4H-SiC (P6_3mc), substitutional Ca impurity at the Si site, 4H polytype, charge -1, spin 1/2, on the quasi-cubic site of Si, about Cs symmetry, nucleus: Ca with 5 C at 2.23 to 2.95 Å, part of the defect, 2.23 Å from the atom with the most spin by r²SCAN on HSE06 geometries (remark: the isotropic part lacks core polarization) → isotropic ⁴³Ca hyperfine coupling a -10.7 MHz, anisotropic ⁴³Ca hyperfine constant b (A∥ = a + 2b) -8.67 MHz
tetragonal rutile SnO2, substitutional Ca impurity at the Sn site, charge +1, spin 3/2, about Cs symmetry, nucleus: Ca with 6 O at 2.16 to 2.36 Å, part of the defect, 2.29 Å from the atom with the most spin by r²SCAN on HSE06 geometries (remark: the ground state is unsure; the isotropic part lacks core polarization) → isotropic ⁴³Ca hyperfine coupling a 3.05 MHz, anisotropic ⁴³Ca hyperfine constant b (A∥ = a + 2b) -0.07 MHz
baddeleyite (ZrO2), substitutional Cl impurity at the O site adjacent to a substitutional Ca impurity at the Zr site, charge 0, spin 1/2, on the O site with 3 Zr at a mean 2.09 Å, about C1 symmetry, nucleus: Ca with 6 O at 2.17 to 2.44 Å and 1 Cl at 2.59 Å, part of the defect, 2.31 Å from the atom with the most spin by PBEsol on HSE06 geometries (remark: this charge is never the stable one; the isotropic part lacks core polarization) → isotropic ⁴³Ca hyperfine coupling a 2.35 MHz, anisotropic ⁴³Ca hyperfine constant b (A∥ = a + 2b) -0.30 MHz
monoclinic HfO2 (P21/c), Ca on Hf's site next to N on O's site, charge +2, spin 1/2, on the O site with 3 Hf at a mean 2.08 Å, about C1 symmetry, nucleus: Ca with 6 O at 2.11 to 2.32 Å and 1 N at 2.49 Å, part of the defect, 2.49 Å from the atom with the most spin by DD-PBE0 on HSE06 geometries (remark: the isotropic part lacks core polarization) → isotropic ⁴³Ca hyperfine coupling a -1.43 MHz, anisotropic ⁴³Ca hyperfine constant b (A∥ = a + 2b) -0.33 MHz